First-principles data

r²SCAN+rVV10 gives tetragonal V₅Si₃ (110) deposited on tetragonal Nb₄O₅ (100) a work of separation of 4.01 J m⁻², a minimum interfacial distance of 1.97 Å and a work function of the film minus that of the substrate of 0.68 eV. r²SCAN+rVV10 predicts that cubic CoGa (110) deposited on orthorhombic CaNb₂O₄ (100) (remark: this method failed a lab check: work of separation) has a work of separation of 1.81 J m⁻². r²SCAN+rVV10 gives Pt(001) on Ni2B(112) (CuAl2 structure) a work of separation of 4.38 J m⁻², an adhesion energy W_ad (capped at twice the metal's surface energy) of 4.38 J m⁻², a wetting angle θ of 41 ° and an interfacial distance of 1.13 Å. r²SCAN+rVV10 gives cubic TaC (100) deposited on hexagonal Ti₅Si₃ (101̄0) a work of separation of 3.65 J m⁻², a minimum interfacial distance of 2.08 Å and a work function of the film minus that of the substrate of -0.01 eV. r²SCAN+rVV10 predicts that Ag(001) on PtCoO2(01−12) (delafossite structure) has a work of separation of 1.64 J m⁻², an adhesion energy W_ad (capped at twice the metal's surface energy) of 1.64 J m⁻², a wetting angle θ of 74 ° and an interfacial distance of 1.95 Å. r²SCAN+rVV10 predicts that Tl (0001) bonded to rock salt-structured NbN (001) has a work of separation of 1.01 J m⁻², an adhesion energy W_ad (capped at twice the metal's surface energy) of 0.94 J m⁻², a wetting angle θ of 0 ° and an interfacial distance of 2.78 Å. r²SCAN+rVV10 predicts that Cu (001) bonded to Ti-terminated 211 MAX-structured Ti₂SnC (0001) has a work of separation of 4.12 J m⁻², an adhesion energy W_ad (capped at twice the metal's surface energy) of 4.04 J m⁻², a wetting angle θ of 0 ° and an interfacial distance of 2.25 Å. r²SCAN+rVV10 predicts that tetragonal CuAlTe₂ (001) deposited on trigonal HfS₂ (0001) has a work of separation of 0.14 J m⁻², a minimum interfacial distance of 3.56 Å and an interface dipole barrier of -0.09 eV.